DFT results

α-cristobalite SiO2(101) with 4.9 NH2 per nm², etch step (*O)3Si(NH2) + HF(g) → (*O)2SiF(NH2) + *OH (HF breaking the Si-O back bond, with a neighbouring group of the surface as the proton's relay), 1.63 nm² cell
functional: r2SCAN+rVV10
remark: not checked against measurements; the surface is metastable, as it has a lower form
adsorption energy ΔE_ads of the unreacted species (more negative = more strongly bound): -0.75 eV
energy change on forming the product from the separated reactants: -0.32 eV
E(product) − E(separated reactants) at the best site found: -0.58 eV